Simulation summary

| Crystal | Symmetry | Functional | Result |
|---|---|---|---|
| NaLi2Fe3O6 | C2/m | HSE06 hybrid DFT | mean Na–neighbor distance (6 nearest neighbors) 2.263 Å; mean Li–neighbor distance (6 nearest neighbors) 2.214 Å |
| monoclinic Na3LiB2F10 | C2/m | r2SCAN meta-GGA | mean Na–neighbor distance (6 nearest neighbors) 2.287 Å |